Simulation summary

TASK run on Si vacancy near the interface of SiO2 on the polar faces of 4H-SiC (model 4), site bound to 4 C in 4H-SiC, 3.8 Å from interface 2, where its (000-1) carbon face meets SiO2 (remark: one site in one model; the same calculation in HSE06 missed its lab check) finished: ε(-1/-2) − E_VBM, 4H-SiC = 1.92 eV, ε(-2/-3) − E_VBM, 4H-SiC = 2.45 eV, ε(-3/-4) − E_VBM, 4H-SiC = 2.96 eV